{"compound": "magnesium orthostannate (Mg2SnO4)", "space_group": "Pbam, No. 55", "method": "HSE06", "calculated E_gap [eV]": 4.70}
{"compound": "SrMn2Sb2", "space_group": "P-3m1", "method": "r2SCAN, averaged at 300 K", "direction-averaged hole mass [mₑ]": 0.43}